DFT results

PET-OMat-S (machine-learned potential) predicts that Ga3AlN4 [Pm] has a V/N of 11.5 Å3/atom.
PET-OMat-S (machine-learned potential) gives Sn4CuP3 [No. 187] (at 1 GPa) a V/N of 21.7 Å3/atom.
mBJ gives Sn2InTaO6 [P4/mmm] a harmonic mean of the directional hole effective masses of 0.666 mₑ.
GGA-PBEsol gives A15 triniobium aluminide [No. 223] a near-Fermi-level density of states (DOS, window half-width ≈ 0.2 eV) of 1.463 states/eV per atom.